First-principles data

When Al₅InGa₂P₂As₆ [Pm] is calculated with RPBE+D3 (remark: doubtful: it includes the strain energy of another functional's geometry), the formation energy is -0.45 eV/atom.

When a neutral vacancy on the tin sublattice (V_{Sn}) in NiAs-type PtSn (32-atom cell, Sn-rich growth conditions) is calculated with PET-OMAD-S (machine-learned potential), the formation energy is 2.73 eV.

We ran PBE+D3(BJ) on HfZrTaVTe8 [P2/m] and found that its density is 7.944 g/cm³, its mean distance to the nearest neighbour is 2.799 Å, its lattice constant a is 6.521 Å, its lattice constant b is 3.763 Å, its lattice constant c is 12.97 Å and its β of the conventional cell is 90.14 °.

When Mg₃Ni₁₈Pt₂B₆ [Cm] (two solute atoms far from each other) is calculated with DFT (PBE) (remark: doubtful: it includes the strain energy of another functional's geometry), the interaction energy of the pair (negative for attraction) is 0.077 eV.